Simulation summary

melt-quenched amorphous 26.5Al2O3·52.9SiO2·20.6Ta2O5 by r²SCAN (remark: a learned potential made the glass) => energy of formation (E_form) -2.975 eV/atom
amorphous Si79Sc21 oxynitride with 19% N by r²SCAN (remark: a learned potential made the glass) => energy of formation (E_form) -2.625 eV/atom
amorphous Si83Al12Ti5 oxide by r²SCAN (remark: a learned potential made the glass) => energy of formation (E_form) -2.934 eV/atom
melt-quenched amorphous 34.8Al2O3·58.2SiO2·7.1Sc2O3 by r²SCAN (remark: a learned potential made the glass) => energy of formation (E_form) -3.060 eV/atom
melt-quenched amorphous Ge32Sb8Te60 by r2SCAN+D3 (remark: a learned potential made the glass) => energy of formation (E_form) 0.029 eV/atom
melt-quenched amorphous 43.9Al2O3·18.7Sc2O3·37.4SiO2 by r²SCAN (remark: a learned potential made the glass) => energy of formation (E_form) -3.193 eV/atom
melt-quenched amorphous Ga5Si11Te84 by r2SCAN+D3 (remark: a learned potential made the glass) => energy of formation (E_form) 0.033 eV/atom
amorphous La42Si40Y10Ti8 oxide by r²SCAN (remark: a learned potential made the glass) => energy of formation (E_form) -3.410 eV/atom
melt-quenched amorphous Ge19Te81 by r2SCAN+D3 (remark: a learned potential made the glass) => energy of formation (E_form) 0.072 eV/atom
melt-quenched amorphous Ge8Si8Sb17Se67 by r2SCAN+D3 (remark: a learned potential made the glass) => energy of formation (E_form) -0.221 eV/atom
amorphous Ge36Si9Te28.6Se26.4 by r2SCAN+D3 (remark: a learned potential made the glass) => energy of formation (E_form) -0.077 eV/atom
melt-quenched amorphous Si0.85Ti0.08Mg0.07O1.11N0.547 by r²SCAN (remark: a learned potential made the glass) => energy of formation (E_form) -2.228 eV/atom
melt-quenched amorphous Si0.45Al0.38Sc0.17O0.954N0.514 by r²SCAN (remark: a learned potential made the glass) => energy of formation (E_form) -2.396 eV/atom
amorphous Si79Al21 oxynitride with 34% N by r²SCAN (remark: a learned potential made the glass) => energy of formation (E_form) -2.210 eV/atom
melt-quenched amorphous Si0.9Sr0.1O1.051N0.566 by r²SCAN (remark: a learned potential made the glass) => energy of formation (E_form) -2.200 eV/atom
melt-quenched amorphous Ge8Si20Te72 by r2SCAN+D3 (remark: a learned potential made the glass) => energy of formation (E_form) 0.040 eV/atom
melt-quenched amorphous 44Al2O3·50.7SiO2·5.2La2O3 by r²SCAN (remark: a learned potential made the glass) => energy of formation (E_form) -3.091 eV/atom
amorphous Al47Si40Sr13 oxynitride with 18% N by r²SCAN (remark: a learned potential made the glass) => energy of formation (E_form) -2.708 eV/atom
melt-quenched amorphous Si0.64Al0.21Ta0.15O1.026N0.629 by r²SCAN (remark: a learned potential made the glass) => energy of formation (E_form) -2.136 eV/atom
amorphous Si95Ti5 oxynitride with 12% N by r²SCAN (remark: a learned potential made the glass) => energy of formation (E_form) -2.642 eV/atom
melt-quenched amorphous Si19Sb6Te51.8Se23.2 by r2SCAN+D3 (remark: a learned potential made the glass) => energy of formation (E_form) -0.093 eV/atom
melt-quenched amorphous Si0.56Mg0.32Sc0.12O1.023N0.398 by r²SCAN (remark: a learned potential made the glass) => energy of formation (E_form) -2.445 eV/atom
melt-quenched amorphous Al0.5Si0.5O1.453N0.198 by r²SCAN (remark: a learned potential made the glass) => energy of formation (E_form) -2.736 eV/atom
melt-quenched amorphous 85.1SiO2·10.3Al2O3·4.6La2O3 by r²SCAN (remark: a learned potential made the glass) => energy of formation (E_form) -3.002 eV/atom